{"formula": "gaseous SF4", "case": "name: sulfur tetrafluoride", "xc": "ωB97M-V//ωB97X-D3(BJ)", "S 3p share of the extra electron's orbital in the relaxed anion [%]": 48, "F 2p share of the extra electron's orbital in the relaxed anion [%]": 42, "S 3s share of the extra electron's orbital in the relaxed anion [%]": 7, "root-mean-square radius of the extra electron's orbital in the relaxed anion [Å]": 1.5}
{"formula": "neutral Ti atom interacting with a neutral Br atom in vacuum", "case": "lowest unrestricted SCF solution located", "xc": "scalar-relativistic r²SCAN", "net number of unpaired spins (0.6 Å apart)": 1, "net number of unpaired spins (0.7 Å apart)": 1, "net number of unpaired spins (0.8 Å apart)": 1, "net number of unpaired spins (0.9 Å apart)": 1, "net number of unpaired spins (1 Å apart)": 5, "net number of unpaired spins (1.1 Å apart)": 5}
{"formula": "alpha-cristobalite SiO₂ (101) surface, single silanol coverage 4.9 /nm²", "case": "reaction O-SiMe2(NMe2)* + MeOH → O-SiMe2(OMe)* + HNMe2 (co-reactant's ligand exchange; following O-H* + SiMe2(NMe2)2 → O-SiMe2(NMe2)* + HNMe2; the grafted Si is bonded to one O of the surface), lateral cell area of 1.63 nm²", "xc": "ωB97M-V//r²SCAN+rVV10 with a CCSD(T) cluster correction", "remark": "r2SCAN+rVV10 missed its lab check on barriers; a higher saddle may lie on the way", "activation barrier (from the adsorbed state) [eV]": 1.23, "transition-state energy (relative to the separated reactants) [eV]": 0.47}
{"formula": "melt-quenched amorphous InGaZnO₄ (quench rate 270 K/ps)", "case": "H atom (neighbours Ga at 1.65 Å (which has 4 O), In at 2.19 Å (4 O), In at 2.28 Å (5 O); nearest O at 2.46 and 2.53 Å) at an O vacancy holding two H (charge +2; as one H on metal and a hydroxyl; the missing O was bonded to 2 In, 1 Ga and 1 Zn; nearest metals Ga at 1.7 Å, Zn at 2.2 Å, In at 2.3 Å, In at 2.3 Å and In at 3.7 Å)", "xc": "LAK on r²SCAN geometries", "remark": "such values missed their lab check, which had only other elements; a learned potential made the glass", "quadrupole coupling C_Q of ²H [MHz]": 0.054, "field-gradient asymmetry η": 0.25}
{"formula": "AlNi", "sg": "Pm3̄m", "case": "pulled along [100] under a steady isostatic pressure of 4 GPa, otherwise free to deform, stress and strain zeroed after pressurization", "xc": "r2SCAN meta-GGA", "remark": "past the first instability in r2SCAN", "shortest Ni-Ni distance (among the unstrained crystal's neighbours, at the highest stress) [Å]": 2.5, "longest Ni-Ni distance (among the unstrained crystal's neighbours, at the highest stress) [Å]": 4.62, "shortest Al-Al distance (among the unstrained crystal's neighbours, at the highest stress) [Å]": 2.5, "longest Al-Al distance (among the unstrained crystal's neighbours, at the highest stress) [Å]": 4.62, "shortest Ni-Al distance (among the unstrained crystal's neighbours, at the highest stress) [Å]": 2.91, "longest Ni-Al distance (among the unstrained crystal's neighbours, at the highest stress) [Å]": 2.91}
{"formula": "gas-phase reaction HCl + Si(OSiH3)3 → H + SiCl(OSiH3)3", "case": "second reactant: a molecular model of an E′ centre, which is a threefold Si with an unpaired electron; surface modeled: silica", "xc": "r²SCAN-D4//ωB97X-D3(BJ)", "remark": "not checked against measurements", "reaction enthalpy at 298 K [kJ/mol]": -60.5}
{"formula": "TiCp(OMe)3 adsorbed on hydroxylated α-Al2O3(0001), with 15.3 bridging OH per nm²", "case": "molecularly adsorbed at 0.73 per nm²", "xc": "r²SCAN+rVV10", "shortest hydrogen bond (O-H···O, from the surface's H to the acceptor) [Å]": 1.80, "largest change in Ti-O bond length on adsorption [Å]": 0.023, "largest change in Ti-C bond length on adsorption [Å]": 0.021, "largest change in C-O bond length on adsorption [Å]": 0.019}
{"formula": "the gas-phase dissociation InCl2(dmae) → InCl(dmae) + Cl", "case": "dmae: 2-dimethylaminoethoxo", "xc": "B2GP-PLYP-D3(BJ)//ωB97X-D3(BJ)", "remark": "not checked against measurements", "bond dissociation energy at 0 K [eV]": 4.03}
{"formula": "Si at the Ir/TiN coincidence phase boundary with (111) planes facing each other and N-terminated TiN", "case": "1 solute per 1.02 nm², 16:13 surface unit cell match, twist angle 13.9°, TiN strain 0.8% and 0.8%", "xc": "r2SCAN meta-GGA", "remark": "not checked against measurements; an idealized interface, with no sites tried inside the TiN", "segregation energy from a substitutional site in bulk Ir (negative if bound) (most stable site) [eV]": -1.42}
{"formula": "polar o-HfO₂ with 6.25% of the cations replaced by Ti", "case": "film orientation (001), -2% biaxial strain, Hf₃₀Ti₂O₆₄ simulation cell, one quasi-random structure", "xc": "DFT (PBEsol)", "remark": "not checked against measurements", "mean static permittivity (at fixed strain)": 22.3, "static permittivity normal to the film (at fixed strain)": 22.7, "mean optical permittivity": 5.31, "static permittivity along the long axis a (at fixed strain)": 20.0, "static permittivity along b (at fixed strain)": 24.2, "static permittivity along the polar axis c (at fixed strain)": 22.7}
{"formula": "gas-phase dissociation MoO(Me-amd) → MoO + Me-amd", "case": "Me-amd: N,N'-dimethylacetamidinato", "xc": "r²SCAN-D4//ωB97X-D3(BJ)", "remark": "not checked against measurements", "bond dissociation energy at 0 K [eV]": 4.39}
{"formula": "AB-type thermal ALD process (A = CpRh(CO)2, B = SiH₃CH₃) for RhSi on Si-terminated RhSi(011) in the MnP structure (lattice constants b < a < c)", "case": "doses: 10 Pa for 2 s then 100 Pa for 10 s, with 5 s purges", "xc": "a mean-field microkinetic model on optB88-vdW//rev-vdW-DF2 (worse than guessing on published processes)", "remark": "this model missed its lab check; the model has no sink for the precursor's carbon, so any that stays limits growth; self-limited growth", "net Rh growth per cycle (400 °C) [atoms/nm²]": 8.2, "net Si growth per cycle (400 °C) [atoms/nm²]": 11}
{"formula": "gas-phase reaction SiI2(CH3)2 → C2H6 + SiI2", "xc": "rev-vdW-DF2//PBE0-D3(BJ)", "remark": "not checked against measurements", "reaction enthalpy at 298 K [kJ/mol]": 170.5}
{"formula": "second intermediate in the aqueous cleavage of the Si-O bond of Si(OH)F2-OSiH3 (a cluster model of SiO2) by HF2⁻ with NH4⁺", "case": "3 further explicit waters, etchant at 1 mol/L, its parts already together, associative path; at this point: adduct", "xc": "ωB97M-V/SMD//B3LYP-D4", "Si-O Wiberg bond order (bond to the leaving group)": 0.55, "intrinsic atomic orbital charge on the central Si [e]": 1.97, "intrinsic atomic orbital charge on the leaving O [e]": -1.02}
{"formula": "Ge", "sg": "Fd-3m", "case": "interstitial Ag at the intrinsic stacking fault on (111), charge +1, relative to its lowest site in the bulk", "xc": "r²SCAN (VASP)", "remark": "not checked against measurements", "site energy (0.1 Å from the fault's middle, beside 6 Ge) [eV]": 0.075, "site energy (1.6 Å from the fault's middle, beside 6 Ge) [eV]": -0.260, "site energy (4.5 Å from the fault's middle, beside 4 Ge) [eV]": -0.023, "site energy (5.3 Å from the fault's middle, beside 4 Ge) [eV]": -0.014, "site energy (11.1 Å from the fault's middle, beside 4 Ge) [eV]": 0.001}
{"formula": "Ru(0001) (clean surface)", "case": "reaction Hf(NMe2)4 → C8H23HfN4* + H* (by C-H scission; Hf(NMe2)4 = tetrakis(dimethylamido)hafnium) at a full inhibitor layer of (dimethylamino)trimethylsilane (bound by SiMe3(NMe2) → SiC5H14N* + ½ H2; 1.9 per nm²), 1.57 nm² supercell, gas pressure 10 Pa", "xc": "transition-state theory on r²SCAN+rVV10", "remark": "not checked against measurements; the inhibitors move aside, over an unknown barrier; with estimated vibrations", "Arrhenius activation energy of the reaction from the adsorbed state (250 °C) [eV]": 0.75, "log10 of the prefactor of the reaction from the adsorbed state in s⁻¹ (250 °C)": 8.6, "log10 of the rate constant of the reaction from the adsorbed state in s⁻¹ (250 °C)": 1.4, "log10 of the reverse rate constant in s⁻¹ (250 °C)": 5.8, "log10 of the reaction probability per collision (250 °C)": -12.0}
{"formula": "the gas-phase ion-pair formation e⁻ + MnBr(CO)4 → Mn(CO)4⁺ + Br⁻ + e⁻", "xc": "ωB97M-V//ωB97X-D3(BJ)", "remark": "not checked against measurements; far from the other functionals; a ground state's spin is unsure", "thermochemical threshold energy at 0 K [eV]": 6.68}
{"formula": "PCl₃ on the Si(100)-(2×1):H surface, one H on every dimer atom", "case": "molecularly adsorbed at 0.85 per nm²", "xc": "r²SCAN+rVV10", "remark": "at best metastable, as a reacted form is lower in r2SCAN+rVV10", "shortest nonbonded distance from adsorbate P to surface H [Å]": 2.75, "largest change in P-Cl bond length on adsorption [Å]": 0.006}
{"formula": "bare monoclinic HfO2(-111)", "case": "surface Hf atom (bonded to 6 O, and to O of the adsorbate; 1.3 Å below the adsorbate-free surface's top heavy atom) beside intact adsorbed EtOH, coverage 0.76 per nm²", "xc": "PBEsol ΔSCF on r²SCAN+rVV10 geometries", "remark": "its lab check passed, but had no case like this; its calibration, in a metal, may not carry over; less sure for a transition metal in a compound", "core-level Hf 4f7/2 binding energy (from the vacuum level of the adsorbate-free surface, calibrated to one measured line) [eV]": 21.30}
{"formula": "WAl₅", "sg": "P6₃22", "case": "interstitial aluminum (Alᵢ)", "xc": "r2SCAN meta-GGA", "remark": "not checked against measurements", "migration volume (in the basal plane) [Å³]": 1.4, "Vineyard attempt frequency (in the basal plane) [THz]": 2.1, "magnitude of the saddle's imaginary frequency (in the basal plane) [THz]": 2.0}
{"formula": "an adlayer of CO on Al-terminated θ-CuAl2(001)", "case": "1.46 nm² cell", "xc": "rev-vdW-DF2", "remark": "the surface itself rearranges; lies above a mixture of thinner and denser layers in rev-vdW-DF2", "work function (2.7 per nm²) [eV]": 4.24, "mean Bader charge per adsorbate (2.7 per nm²) [e]": -2.61, "work function (9.6 per nm²) [eV]": 4.10, "work function (16.4 per nm²) [eV]": 5.74, "mean Bader charge per adsorbate (16.4 per nm²) [e]": -1.34}
{"formula": "gas-phase dissociation GaBr3(C2H4)⁻ → GaBr2(C2H4)⁻ (as loosely held pieces) + Br", "xc": "ωB97M-V//ωB97X-D3(BJ)", "remark": "not checked against measurements", "dissociation energy at 0 K [eV]": 2.58}
{"formula": "AlLuSi", "sg": "Cmcm", "case": "r²SCAN geometry, a < c < b setting", "xc": "r²SCAN+SOC", "product ρλ of resistivity and mean free path (constant mean free path, along a) [×10⁻¹⁶ Ω m²]": 12.6, "product ρλ of resistivity and mean free path (constant mean free path, along b) [×10⁻¹⁶ Ω m²]": 30.4, "product ρλ of resistivity and mean free path (constant mean free path, along c) [×10⁻¹⁶ Ω m²]": 20.8, "product ρλ of resistivity and mean free path (constant mean free path, from the conductivity's mean over directions) [×10⁻¹⁶ Ω m²]": 18.7}
{"formula": "Rh(C₂H₄)F₅ adsorbate on the Al/Rh-terminated RhAl(110) facet", "xc": "rev-vdW-DF2", "remark": "some starts fell apart, so it may be short-lived", "net Bader charge on the adsorbate [e]": -1.90, "work function change on adsorption (one adsorbate per 1.01 nm²) [eV]": 0.41, "highest harmonic wavenumber of the adsorbate [cm-1]": 3158}
{"formula": "gas-phase abstraction Pt(acac)2 + OH → Pt(CH3C(O)CHC(CH2)O)(acac) + H2O", "case": "acac: acetylacetonate", "xc": "PBE0-D3(BJ)//ωB97X-D3(BJ)", "remark": "the same calculation in ωB97M-V missed its lab check on activation energies", "activation enthalpy at 298 K (from separated reactants, doublet path) [kJ/mol]": -19.8}
{"formula": "TaBr₂* → TaBr* + Br* on the N-terminated ε-TaN(101̄1) surface", "xc": "optB88-vdW//rev-vdW-DF2", "remark": "this method puts whole depositions too far uphill", "reaction energy (each species adsorbed separately) [eV]": -0.40}
{"formula": "the reaction Mo(C6H6)2(g) + 9 CH3OH(g) → Mo(s) + 9 CO(g) + 12 CH4(g)", "xc": "CCSD(T) with measured sublimation enthalpies", "reaction enthalpy at 298 K [eV]": -4.37}
{"formula": "BN", "sg": "F-43m", "case": "Si on B's site next to a vacancy of N, charge -2, atom: N with 3 B at 1.52 to 1.53 Å and 1 Si at 2.04 Å, 2.0 Å from the defect", "xc": "r2SCAN meta-GGA", "Bader charge of N (ground state) [e]": -2.23, "change in the Bader charge of N (from the perfect crystal) [e]": -0.04}
{"formula": "conversion of singlet octahedral [CdCl₂(H₂O)₄] to singlet trigonal bipyramidal [CdCl₂(H₂O)₃] in aqueous solution", "case": "reaction balanced with liquid water", "xc": "PBE0-D3(BJ)/SMD//B3LYP-D4 with no outer waters", "remark": "not checked against measurements", "standard Gibbs energy change at 25 °C [kJ/mol]": -10.2}
{"formula": "H adsorbed on free-standing single-layer 2H-MoSe₂", "xc": "rev-vdW-DF2", "most stable charge with Fermi level in mid gap [e]": 0.00}
{"formula": "In on Sn's site in free-standing monolayer 1T-SnS2", "xc": "rev-vdW-DF2", "remark": "not checked against measurements", "formation energy when neutral (from solid In and α-Sn) [eV]": 0.87}
{"formula": "a free-standing (111) film of 5 cation layers cut from non-polar orthorhombic (Pbcn) Hf0.5Zr0.5O2", "case": "indexed on a 4.9 × 5.7 × 5.2 Å cell, Hf and Zr in alternate planes, bare", "xc": "LDA on r²SCAN+rVV10 geometries", "remark": "not checked against measurements", "energy of the crystal that it was cut from relative to the bulk monoclinic (P21/c) phase [meV per cation]": 194.4}